DFT results

| compound | symmetry | theory | result |
|---|---|---|---|
| monoclinic La₂GaN₃ | C2/c | r2SCAN meta-GGA | effective electron mass m_n* in the direction of lowest mass 0.94 m_0; electron effective mass in the heaviest direction 1.60 m_0; CB to CB+1 separation ΔE at the CBM k-point 0.11 eV; smallest splitting between the lowest and next conduction bands near the conduction band minimum 0.00 eV; abs(E_c↑ − E_c↓) 0.00 eV; hole effective mass in the lightest direction 0.58 m_0 |
| monoclinic PbTi₂O₆ | C2/m | r2SCAN meta-GGA | effective electron mass m_n* in the direction of lowest mass 0.42 m_0; electron effective mass in the heaviest direction 1.29 m_0; CB to CB+1 separation ΔE at the CBM k-point 2.44 eV; smallest splitting between the lowest and next conduction bands near the conduction band minimum 2.27 eV; abs(E_c↑ − E_c↓) 0.00 eV; hole effective mass in the lightest direction 0.89 m_0 |
| HgGa4As4S | R3m | r²SCAN+rVV10 | effective electron mass m_n* in the direction of lowest mass 0.06 m_0; electron effective mass in the heaviest direction 0.06 m_0; CB to CB+1 separation ΔE at the CBM k-point 0.67 eV; smallest splitting between the lowest and next conduction bands near the conduction band minimum 0.57 eV; abs(E_c↑ − E_c↓) 0.00 eV; hole effective mass in the lightest direction 0.26 m_0 |
| rhombohedral NaInS₂ | R3̄m | r²SCAN+rVV10 | effective electron mass m_n* in the direction of lowest mass 0.38 m_0; electron effective mass in the heaviest direction 0.60 m_0; CB to CB+1 separation ΔE at the CBM k-point 2.57 eV; smallest splitting between the lowest and next conduction bands near the conduction band minimum 2.49 eV; abs(E_c↑ − E_c↓) 0.00 eV; hole effective mass in the lightest direction 0.68 m_0 |
| monoclinic Ga₂Se₅ | C2/c | r2SCAN meta-GGA | effective electron mass m_n* in the direction of lowest mass 0.24 m_0; electron effective mass in the heaviest direction 6.62 m_0; CB to CB+1 separation ΔE at the CBM k-point 0.01 eV; smallest splitting between the lowest and next conduction bands near the conduction band minimum 0.00 eV; abs(E_c↑ − E_c↓) 0.00 eV; hole effective mass in the lightest direction 0.58 m_0 |
| cubic MgS | F4̄3m | r2SCAN meta-GGA | effective electron mass m_n* in the direction of lowest mass 0.28 m_0; electron effective mass in the heaviest direction 0.28 m_0; CB to CB+1 separation ΔE at the CBM k-point 4.44 eV; smallest splitting between the lowest and next conduction bands near the conduction band minimum 4.28 eV; abs(E_c↑ − E_c↓) 0.00 eV; hole effective mass in the lightest direction 1.58 m_0 |
| B3 BeTe | - | a calculation of effective masses (r²SCAN on HSE06+D3's structure, without spin-orbit coupling) | effective electron mass m_n* in the direction of lowest mass 0.36 m_0; electron effective mass in the heaviest direction 0.36 m_0; conduction-band density of states effective mass 0.99 m_0; CB to CB+1 separation ΔE at the CBM k-point 0.70 eV; smallest splitting between the lowest and next conduction bands near the conduction band minimum 0.70 eV; abs(E_c↑ − E_c↓) 0.00 eV |